Formula; Case; Functional; Remark; Transition-state destabilization relative to the clean surface, both energies referenced to the gas (positive = less stable) [eV]
reaction Ru(PhEt)(chd)* → Ru(chd)* + PhEt* on Ru(0001) precovered with 7.5 CO per nm²; 1.59 nm² cell, PhEt: ethylbenzene, chd: 1,3-cyclohexadiene; optB88-vdW//rev-vdW-DF2; "the same calculation in rev-vdW-DF2 missed its lab check on clean surfaces' barriers; the clean surface's value is doubtful; DFT didn't follow the whole path; the saddle is mainly another motion than the bond's breaking"; -0.05